At the DFT (PBE) level, the lithium nickel tungsten oxide Li₄NiWO₆ (space group C2) shows a net magnetic moment μ of 0.17 Bohr magnetons per atom.